DFT results

one added water molecule (whole or as two hydroxyls) in amorphous In-Ga oxide (In:Ga = 3:1) (at a site beside a void where it rests at charge 0 as two hydroxyls, with O bonded to Ga at 1.85 Å, In at 2.14 Å, and O bonded to In at 2.13 Å, In at 2.63 Å, Fermi level at the conduction band minimum, against water vapour) was studied in DFT-r2SCAN (remark: a learned potential made the glass; not checked against measurements, and a related check on crystals missed; without dispersion; one site in one model), where its E^f (q = 0) equals -1.19 eV.
Within r2SCAN+rVV10//rev-vdW-DF2, SiH3N(C(CH3)(NCH3))(CH3) adsorbed on Ru/Si-terminated CsCl-type RuSi(110) (remark: the same calculation in rev-vdW-DF2 missed its lab check; some starts fell apart, so it may be short-lived) is found to have an energy of adsorption (negative = exothermic) of -2.50 eV and a ΔE$_{form}$ (ref. CH$_{4}$(g), NH$_{3}$(g), SiH$_{4}$(g), H$_{2}$(g)) of 2.37 eV.
tetragonal P42/nmc Hf$_{0.5}$Zr$_{0.5}$O$_{2}$ (clamped to the polar phase's (101) plane at +1% biaxial strain, in its own lowest orientation, one quasi-random Hf16Zr16O64 cell) was studied in DFT (LDA) (remark: not checked against measurements), where its pseudocubic short-axis length equals 5.023 Å, its intermediate pseudo-cubic cell parameter equals 5.047 Å and its longest pseudocubic lattice parameter equals 5.125 Å.
Within r2SCAN+rVV10, the reaction MoOF4 → MoOF3* + F* on wurtzite-structure (B4) CoO(0001) with 5.7 bridging OH per nm², standing in for the native oxide of cobalt (1.40 nm² cell) (remark: this method missed its lab check on barriers; a higher saddle may lie on the way; includes a rearrangement of the surface; other bonds change too) is found to have an activation energy E$_{a}$ referenced to the adsorbed state of 0.65 eV.
Within PBEsol on HSE06 geometries, the model's 3 O atoms bonded to two Zn, one Hf and one In in the amorphous InGaZn4O7 in a stack of amorphous HfO2 on amorphous InGaZn4O7 (remark: atoms' shifts narrowly missed their lab check; one small model of the interface) is found to have a mean initial-state O 1s binding energy shift relative to the average in the amorphous InGaZn$_{4}$O$_{7}$ interior of -0.58 eV, a min. initial-state O 1s CLS (vs. a-InGaZn$_{4}$O$_{7}$ interior average) of -0.94 eV and a highest initial-state contribution to the oxygen 1s binding-energy shift relative to the mean line inside the a-InGaZn$_{4}$O$_{7}$ of 0.06 eV.
Within scalar-relativistic MP2, an isolated pair of neutral Te and Ba atoms (lowest electronic state found, classical scattering by the repulsive part of the potential, by centre-of-mass energy) (remark: not checked against measurements) is found to have a diffusion cross-section Q⁽¹⁾ at E = 100 eV of 6.57 Å² and a diffusion cross-section Q⁽¹⁾ at E = 300 eV of 4.02 Å².
the gas-phase reaction Cu(acac)(NH3) → Cu(acac) + NH3 (acac: acetylacetonato) was studied in ωB97M(2)//PBE0-D3(BJ) (remark: this method missed its lab check), where its ΔH$_{diss}$(298 K) of the bond equals 122.9 kJ/mol.
An O atom (bonded to 1 Ga and 3 Zn at 1.85 to 2.18 Å) in a-InGaZnO$_{4}$ at a low density of 4.75 g/cm³ (defect-free, quenched sample 3) was studied in DFT-r2SCAN (remark: such values missed their lab check; a learned potential made the glass), where its ¹⁷O NMR quadrupolar coupling parameter C_Q equals -3.18 MHz and its asymmetry parameter η of the electric field gradient tensor equals 0.81.
a free-standing (100) film of 16 cation layers cut from tetragonal (P42/nmc) Hf0.5Zr0.5O2 (indexed on a 3.6 × 3.6 × 5.2 Å cell, Hf and Zr in alternate planes, bare) was studied in LDA on r2SCAN+rVV10 geometries (remark: not checked against measurements), where its surface energy (mean of both faces) equals 1.6 J m-2, its energy above the bulk monoclinic (P21/c) polymorph equals 310.3 meV per cation, its bulk energy difference ΔE, parent phase minus monoclinic (P21/c) phase equals 84.5 meV per cation and its absolute vacuum-level difference between the two surfaces equals 0.00 eV.
an isolated pair of neutral V and Y atoms (lowest electronic state found, relative to the separate atoms) was studied in scalar-relativistic Hartree-Fock (remark: not checked against measurements), where its interaction energy at a separation of 2 Å equals 3.328 eV and its interaction energy at a separation of 2.2 Å equals 1.902 eV.
an Be atom inserted into amorphous Si$_{3}$N$_{4}$ (charge +1, Fermi level at mid-gap, mean over cells' lowest sites) was studied in PBEsol on r2SCAN geometries (remark: not checked against measurements; a learned potential made the glass; the guest binds to a flaw of the glass in some cells; charge or spin leaves the guest in some cells), where its heat of solution relative to bulk Be equals -0.28 eV and its solution energy relative to a free Be atom equals -4.26 eV.
Within r2SCAN+rVV10, the reaction [CH3O3S]* + HfCp(NMe2)3 → NMe2* + [CH3O3S]Hf(C5H5)(NMe2)2* (HfCp(NMe2)3 = (cyclopentadienyl)tris(dimethylamido)hafnium) at a full inhibitor layer of methanesulfonic acid (bound by MeSO3H → CH3SO3* + ½ H2; 5.7 per nm²) on clean (0001) surface of ruthenium (1.57 nm² cell) (remark: not checked against measurements; from a constrained structure, not a true saddle) is found to have an E$_{TS}$ relative to the separated reactants of 5.90 eV and an activation energy E$_{a}$ referenced to the adsorbed state of 6.67 eV.
The ligand transfer F* + BBr3 → Br* + BFBr2, which hands Br to a top Hf atom (originally bonded to 5 F and 3 O) on F-terminated m-HfO$_{2}$(-111) (18.3 F nm⁻²) (1.31 nm² cell) was studied in RPBE//r2SCAN+rVV10 (remark: r2SCAN+rVV10 missed its lab check on barriers; a lower path may exist; a surface atom is also pulled from its site; the starting site has a lower form; the surface is metastable, as it has a lower form), where its activation energy E$_{a}$, referenced to the adsorbed state equals 0.49 eV, its transition state energy with respect to the separated reactants equals 0.79 eV and its activation energy of the reverse reaction, measured from the adsorbed products equals 1.05 eV.
Within RPBE//rev-vdW-DF2, the reaction HCl* → Cl* + H* on Co/Si-terminated CoSi(100) precovered with 8.5 Cl per nm² (1.17 nm² cell) (remark: the surface itself rearranges; it binds differently on the clean surface) is found to have a transition-state destabilization relative to the clean surface, both energies referenced to the gas (positive = less stable) of 1.39 eV.
Within RPBE, Cu (#225) (in biaxial tension in (110), equal strains in the plane, free along its normal) (remark: not checked against measurements; in r2SCAN an instability sets in before the peak) is found to have an ideal biaxial strength (first maximum of the true stress) of 19.0 GPa and a biaxial ε$_{eng}$ at σ$_{peak}$ of 20 %.
gaseous S2 (name: disulfur) was studied in ωB97X-D3(BJ), where its S–S interatomic distance equals 1.878 Å.
Within PBEsol + Boltzmann transport, fcc Rh(100) under a thin melt-quenched SiO2 layer deposited with about 4 extra O atoms per nm² (layer of 43 atoms per nm², mean of 2 samples, 116 Å² surface cell) (remark: the same calculation in r2SCAN missed its lab check; a learned potential made the layer) is found to have a diffusivity of surface scattering, 1 - p (0 if perfectly specular) of 0.924 and a thickness-normalised excess resistivity Δρ·d for one surface of a thick film of 6.19 μΩ cm nm.
the reaction 5 Al(C2H5)3(g) + 2 Ni(CH2CHCH2)2(g) → Ni2Al3(s) + 2 Al(CH2CHCH2)(C2H5)2(g) + 11 C2H4(g) + 3 C2H2(g) + 15/2 H2(g) was studied in CCSD(T) with measured sublimation enthalpies and rev-vdW-DF2's formation energy of the solid, where its enthalpy of reaction at 298 K equals 10.08 eV.
Within RPBE//r2SCAN+rVV10, the reaction 1/2 S2(g) → S(surface) on initially bare Mo(110), after adsorbing 4.8 S per nm² (0.84 nm² cell) (remark: r2SCAN+rVV10 missed its lab check) is found to have an average reaction energy from zero to this coverage of -3.29 eV and an incremental reaction energy, averaged from 3.6 per nm² up to this coverage of -2.95 eV.
Within transition-state theory on HSE06-D3(BJ)//r2SCAN+rVV10, the reaction [CHO2]* + HfCl4 → Cl* + [CHO2]HfCl3 at a full inhibitor layer of HCOOH (bound by HCOOH + OH* → CHO2* + H2O; 4.1 per nm²) on a-SiO$_{2}$ with an OH site density of 4.1 sites/nm² (1.45 nm² cell, gas at 10 Pa) (remark: not checked against measurements; one patch of a glass that a learned potential made; the slab has a lower form; with estimated vibrations) is found to have an E$_{a}$,des of the gaseous product at 250 °C (Arrhenius) of 1.05 eV and a lg(k$_{des}$/s⁻¹) for gaseous product desorption, T = 250 °C of 8.8.
Within CCSD(T)//ωB97X-D3(BJ), the gas-phase dissociative ionization e⁻ + MoMeF5 → MoMeF4⁺ + F + 2 e⁻ (remark: not checked against measurements; some of this molecule's thresholds have a large triples correction; a ground state's spin is unsure) is found to have a thermodynamic threshold energy at 0 K of 12.51 eV.
Within r2SCAN+rVV10//rev-vdW-DF2, the reaction SiCH3* + H* → CH4* + Si* on Ni-terminated δ-Ni2Si(100) (axes b < a < c) (remark: not checked against measurements; the surface itself rearranges) is found to have an energy change of the surface reaction, each species adsorbed on its own of 0.30 eV.
A Ga atom (with a share of the trapped electrons; neighbours O at 1.90, 1.92 and 1.94 Å; nearest metal Ga at 2.42 Å; 1.83 Å from the defect) at an O vacancy (charge 0; the missing O was bonded to 4 Ga; nearest metals Ga at 1.8 Å, Ga at 2.1 Å, Ga at 2.3 Å, Ga at 2.3 Å and Ga at 3.2 Å) in amorphous In-Ga mixed oxide with a molar In-to-Ga ratio of 1:2 was studied in LAK on r2SCAN geometries (remark: such values missed their lab check; a learned potential made the glass), where its gallium-71 quadrupolar coupling C_Q equals -28.6 MHz and its asymmetry parameter η of the electric field gradient tensor equals 0.23.
TiAl3-type Ga$_{3}$Hf was studied in RPBE (remark: not checked against measurements), where its Fermi surface area (both spin channels included) equals 20.0 Å⁻², its average Fermi velocity equals 8.60 ×10⁵ m/s and its density of states at the Fermi level equals 0.272 states/(eV atom).
Within RPBE ΔSCF on r2SCAN+rVV10 geometries, a C atom (bonded to H and 2 C; one of 4 alike) of intact adsorbed MgCp2 on pristine NiAl(110) (coverage 1.08 per nm²) (remark: not checked against measurements; partly dissociated, with a bond stretched by over 18%) is found to have a core-level C 1s binding-energy shift (relative to C bonded to H, 2 C and Mg in gaseous MgCp2, after adding the adsorbate-free surface's work function) of -1.39 eV.
the Zn + Ag system (two neutral atoms in free space) (lowest electronic state found, relative to the separate atoms) was studied in scalar-relativistic ωB97M-V (remark: not checked against measurements), where its interaction energy at a separation of 0.3 Å equals 8817.8 eV, its interaction energy at a separation of 0.35 Å equals 5910.6 eV, its interaction energy at a separation of 0.4 Å equals 4112.8 eV, its interaction energy at a separation of 0.45 Å equals 2969.8 eV, its interaction energy at a separation of 0.5 Å equals 2134.3 eV and its interaction energy at a separation of 0.6 Å equals 1121.3 eV.
Within HSE06 on r2SCAN+rVV10 geometries, Ti substituting for Al at the 180° domain wall on (11-20) in wurtzite AlN (the armchair inversion boundary, charge +1, one defect per 107 Å² of wall) (remark: not checked against measurements; uncorrected for its images' field, which can attract the wall) is found to have a defect–wall interaction energy, with attraction counted as positive of 0.083 eV and a magnitude of the defect energy difference between the two domains of 0.000 eV.
Ti migration by the interstitial mechanism in diamond-cubic Ge (Fd-3m) (path: the lowest for long-range travel, charge +1) was studied in DFT-HSE06, where its activation energy for migration equals 1.21 eV.
Within HSE06 (partly with r2SCAN force constants) + T-matrix and Boltzmann transport, Nb on Si's site in diamond cubic Si (Fd-3m) (charge -1, 2 unpaired electrons, no free-carrier scattering) (remark: the same calculation in r2SCAN missed its lab check on dopants that give free carriers; leaves out scattering by the defect's spin or reorientation; from a small supercell, whose images affect the defect strongly) is found to have a defect density threshold for 10% suppression of κ$_{ph}$ at T = 300 K of 2.6e+18 cm^-3 and a defect density threshold for 50% suppression of κ$_{ph}$ at T = 300 K of 5.7e+19 cm^-3.
the gas-phase ion-pair formation e⁻ + Mo(C4H6)(CO) → Mo(CO)⁻ + 1,3-C4H6⁺ + e⁻ (ligand: butadiene) was studied in PBE0-D3(BJ)//ωB97X-D3(BJ) (remark: not checked against measurements; the double hybrid and the other functionals disagree; a ground state's spin is unsure), where its thermodynamic threshold energy at 0 K equals 10.79 eV.
Within r2SCAN-D4/SMD//B3LYP-D4, the aqueous cleavage of the Si-O bond of Si(OH)-O at a corner of the prism Si6O9, on the edge between its two triangles, whose other corners bear H (a cluster model of SiO2) by HF (3 further explicit waters, etchant at 1 mol/L, an alternative to the lowest path found, associative path) (remark: this method missed its lab check) is found to have an activation free energy at 25 °C (largest rise from the reactants or any earlier minimum) of 55.3 kJ/mol.
the first intermediate in the aqueous cleavage of the Si-Si bond of Si(OH)2F-SiH3 (a cluster model of silicon) by F⁻ (3 further explicit waters, etchant at 1 mol/L, associative path; at this point: adduct) was studied in ωB97M-V/SMD//B3LYP-D4, where its Wiberg bond index of the Si–Si bond to the leaving group equals 0.87, its IAO atomic charge at the Si centre equals 1.60 e and its charge of the departing Si atom in the intrinsic atomic orbital basis equals 0.27 e.